DFT results

HfIr6Ta (space group Fm-3m, no. 225)
functional: PBEsol
enthalpy of formation: -0.76 eV/atom

Au2Co2TeO6 (space group C2/m), +3% biaxial strain in the (010) plane
functional: HSE06
total magnetic moment per atom: 0.55 Bohr magnetons per atom

Al4Se3Te3 (space group Cm, no. 8)
functional: MACE-MPA-0 (machine-learned potential)
bulk modulus: 27 GPa

Ag2Nb (space group P6/mmm, no. 191), +2.25% shear strain between [0001] and [1-100]
functional: optPBE-vdW
density of states within about 0.2 eV of the Fermi energy: 0.352 states/eV per atom
mean Fermi speed: 4.451 10⁵ m/s
strain energy: 0.923 meV/atom
shear stress σs: 0.748 GPa

Co2AuSn4 (space group R-3m), at 2.5 GPa
functional: r²SCAN
density of states within about 0.2 eV of the Fermi energy: 0.465 states/eV per atom

AlMg3Zr4 (space group P4/mmm, no. 123)
functional: PBEsol
lowest zone-center optical phonon frequency (negative if imaginary): 80.11 cm-1

Sn3O4 (space group P21/c), -1.5% biaxial strain in the (100) plane
functional: r²SCAN+rVV10
d_max from Sn to its first coordination shell: 2.108 angstrom
relative change in the (100) interplanar spacing: 0.923 %

Nb7Ru (space group I4/mmm, no. 139)
functional: HSE06
average volume per atom: 17.1 Å^3/atom

O2Si (space group I4_1/amd, no. 141), started as I41/amd
functional: PBEsol
enthalpy of formation: -2.83 eV/atom
observed: O2Si (alpha, P3121): formation enthalpy -910.94 kJ/mol (298 K)

HfS6Se2Sn3 (space group P3m1, no. 156), +3% biaxial strain in the (10-10) plane
functional: HSE03
theoretical direct band gap: 1.553 eV

ZrMo3S6Te2 (space group P3m1)
functional: rev-vdW-DF2
enthalpy of formation: -0.88 eV/atom

CrF6Ni (space group R-3, no. 148), -1% biaxial strain in the (0001) plane
functional: HSE06
relative change in the (0001) interplanar spacing: 0.518 %

PtSnTe4 (space group C2/m, no. 12)
functional: r²SCAN+rVV10
average volume per atom: 29.1 Å^3/atom

VPSiO (space group Pmc21)
functional: PBEsol
remark: not the ground state
density of states within about 0.2 eV of the Fermi energy: 0.693 states/eV per atom
near-EF spin polarization: 27.03 %
maximum atom-resolved spin moment: 0.475 Bohr magnetons

Al2Cd2F2GeO8Si (space group C2, no. 5)
functional: HSE06
theoretical direct band gap: 4.451 eV

WRu2Zn (space group Fm-3m)
functional: PBEsol
bulk modulus: 285 GPa

Mo3NbTa2 (space group R-3m, no. 166), on the lattice of Hf2NbMo3
functional: mBEEF
density of states within about 0.2 eV of the Fermi energy: 0.704 states/eV per atom

CdS2Se3Zn4 (space group Imm2, no. 44), -3% biaxial strain in the (100) plane
functional: PET-OMat-S (machine-learned potential)
average volume per atom: 22.5 Å^3/atom

InNb6Ti (space group Amm2, no. 38), at 6 GPa
functional: OFR2
density of states within about 0.2 eV of the Fermi energy: 0.926 states/eV per atom

Sn4SSe3 (space group C2/m), -0.8% uniaxial strain along [001]
functional: r²SCAN
strain energy: 0.369 meV/atom
axial stress under uniaxial loading (tensile positive): -0.491 GPa

BaReF6 (space group R-3)
functional: PBEsol
average volume per atom: 23.1 Å^3/atom

C11H24Cl6Ga2Te2 (space group P-1)
functional: r²SCAN+rVV10
remark: doubtful: it includes the strain energy of another functional's geometry
enthalpy of formation: -0.38 eV/atom

Bi3CaFe3O12Ti (space group R3, no. 146)
functional: PBEsol
remark: doubtful
enthalpy of formation: -1.73 eV/atom

C17H22O5S (space group P1, no. 1), at 3 GPa
functional: optB86b-vdW
remark: doubtful
direction-averaged hole mass mh (harmonic mean): 3.669 m_e

ClGeH3 (space group Cmc2_1, no. 36), at 2 GPa
functional: r²SCAN+D3(BJ)
me*: 0.51 m_e

Co2FeMnNi (space group Fmm2, no. 42), +1.2% biaxial strain in the (001) plane
functional: PBEsol
d_max from Co to its first coordination shell: 2.421 angstrom
relative change in the (001) interplanar spacing: -0.932 %

Si3Sn2 (space group Imma, no. 74), on the lattice of Ge2Si3
functional: PBEsol
density of states within about 0.2 eV of the Fermi energy: 0.096 states/eV per atom

delafossite AgInO2
functional: r²SCAN
VRH shear modulus G: 30.19 GPa
isotropic Young's modulus in the Voigt–Reuss–Hill (VRH) scheme: 83.90 GPa
second-order elastic constant C11: 179.8 GPa
second-order elastic constant C12: 75.45 GPa
second-order elastic constant C13: 86.89 GPa

LiNa2S4Sb (space group I-4, no. 82), on the lattice of Na2LiSbSe4
functional: WC
direction-averaged hole mass mh (harmonic mean): 1.398 m_e

BaIrO6Si (space group P312, no. 149)
functional: PBEsol
density of states within about 0.2 eV of the Fermi energy: 0.633 states/eV per atom
near-EF spin polarization: 26.62 %
maximum atom-resolved spin moment: 0.714 Bohr magnetons

Cu3Ni7 (space group C2/m, no. 12)
functional: BEEF-vdW
theoretical energy gap: 0.00 eV

In4Pd6SnPb (space group C2/m)
functional: SOGGA11
remark: doubtful: it includes the strain energy of another functional's geometry
enthalpy of formation: -0.43 eV/atom